| Formula | Space group | Case | Functional | Remark | Result | measured |
|---|---|---|---|---|---|---|
| LaAuS2 | C2/m | (010) surface, 6.9 Å film | PBEsol+D3(BJ) | - | electron affinity 3.31 eV | - |
| Ag2SiAs2 | I-42d | - | DFT (r2SCAN) | - | hole mass (harmonic mean over directions) 0.099 m_e | - |
| Ca2HfIr3 | P63/mmc | Hf_Ir⁰, 36-atom cell | DFT-PBEsol | - | density of states within about 0.4 eV of the Fermi level 0.641 states/eV per atom | - |
| Ti2IrRhCo2Al2 | P-4m2 | neutral Al-on-Co antisite (site 1 of 2), 32-atom cell, from the pure elements | hybrid DFT (HSE06) | doubtful: it includes the strain energy of another functional's geometry | formation energy 0.85 eV | - |
| Sr2TcO4 | - | (001)-oriented film, about 13 Å thick, with Ba for the outermost Sr | DFT-PBEsol | - | computed band gap 0.00 eV | - |
| (010) BiIn2GaS6 surface | P21/m | 7.6 Å film | DFT (r2SCAN) | - | surface energy 0.35 J/m2 | - |
| (010) Nb3AsP2 surface | Fdd2 | 7.1 Å film | DFT-PBEsol | - | ionization energy 4.23 eV | - |
| Mg2CoCu3O6 | Pm | - | PET-OMat-S (machine-learned potential) | - | elastic Debye temperature 467.0 K | - |
| (010) α-Rb2Te surface | Pnma | 8.2 Å film | DFT-PBEsol | - | electron affinity 1.97 eV | Rb2Te (phase not stated): electron affinity = 0.5 eV |
| In3GaSe3S | - | S_In⁰ (next to 1 Ga and 3 Se) in a sheet, 32-atom cell, from the pure elements | SevenNet-l3i5+D3(BJ) (machine-learned potential) | - | formation energy 1.68 eV | - |
| TaMoRu3Pt3 | P-6m2 | Co_Pt, 1 in 9 | DFT (LDA) | - | density of states within about 0.4 eV of the Fermi level 0.686 states/eV per atom | - |
| Ta4AlC3 | P63/mmc | - | DFT (r2SCAN) | - | density of states within about 0.4 eV of the Fermi level 0.299 states/eV per atom | - |